Computed values

formula; space group; case; method; electronic density of states near the Fermi level (within about 0.4 eV) [states/eV per atom]
AgCa2C; Cmcm, orthorhombic; -; DFT (PBEsol); 0.639
NbPtB; Cmcm; Ga substituting for B, 1 in 10; SG4; 0.424